Computed values

| crystal | space group | case | theory | result | experiment |
|---|---|---|---|---|---|
| ordered Si0.5Ge0.5 | R-3m | substitutional arsenic impurity at the germanium site (As_{Ge}), -1% biaxial strain in the (0001) plane (cubic {111}), 1 in 14 substituted | PBEsol | lattice constant a 3.893 Å; lattice constant c 19.36 Å; mean distance from the doped site to its 4 nearest neighbours 2.447 Å; change in volume per atom 0.288 % | - |
| tin(II) metaphosphate | R3 | substitutional silicon impurity at the phosphorus site (Si_{P}) (site 1 of 2), Si doping level: 12.5% | PBE+D3(BJ) | lattice constant a 5.133 Å; lattice constant c 16.56 Å; mean distance from the doped site to its 3 nearest neighbours 1.610 Å; change in volume per atom -0.627 % | - |
| NiCo3Si8 | Cmmm | - | LDA | lattice constant a 7.501 Å; lattice constant b 10.59 Å; lattice constant c 3.739 Å | - |
| Sr2TlAsI2 | P-6m2 | In substituting for Tl, under +0.75% of biaxial strain in the (0001) plane (on the ordered crystal's own axes), 1 in 4 | PBE | lattice constant a 4.601 Å; lattice constant c 12.90 Å; mean distance from the doped site to its 6 nearest neighbours 3.537 Å; change in volume per atom -0.084 % | - |
| alpha-tin monoxide | P4/nmm | - | r²SCAN+rVV10 | lattice constant a 3.800 Å; lattice constant c 4.756 Å | a = 3.796 Å (litharge type (B10)) |
| NbP | I41md | - | PBE | lattice constant a 3.345 Å; lattice constant c 11.41 Å | a = 3.34, c = 11.408 Å (β) |
| W2Ta2CN3 | P3m1 | - | PBEsol | lattice constant a 2.911 Å; lattice constant c 11.38 Å; density 15.59 g/cm³; mean distance to the nearest neighbour 2.181 Å; shortest distance between two atoms 2.153 Å | - |
| Na2Ag2STe | P4mm | - | PBEsol | lattice constant a 4.275 Å; lattice constant c 7.228 Å; density 5.297 g/cm³; mean distance to the nearest neighbour 2.810 Å; mean distance from S to its 9 nearest neighbours 2.882 Å | - |
| ZnAg6Si | Pmm2 | - | PBE | lattice constant a 2.935 Å; lattice constant b 9.149 Å; lattice constant c 5.096 Å | - |
| alpha-cristobalite silica | - | substitutional boron impurity at the silicon site (B_{Si}), 1 out of 8 | PBEsol | lattice constant a 4.935 Å; lattice constant c 6.783 Å; mean distance from the doped site to its 4 nearest neighbours 1.456 Å | - |
| B6N3AsP2 | Cm | substitutional germanium impurity at the phosphorus site (Ge_{P}) (site 2 of 2), 1 out of 4 | PBEsol | lattice constant a 15.42 Å; lattice constant b 2.847 Å; lattice constant c 4.882 Å; mean distance from the doped site to its 4 nearest neighbours 1.976 Å; change in volume per atom 1.044 % | - |
| Pt2ThSi2 | Immm | ε_biaxial = -1.2%, strain plane (100) | PBEsol | lattice constant a 4.165 Å; lattice constant b 4.266 Å; lattice constant c 9.787 Å | - |